Within r2SCAN, LiLuGe$_2$O$_6$ (R3, no. 146) is found to have a volume of 10.8 Å³ per atom.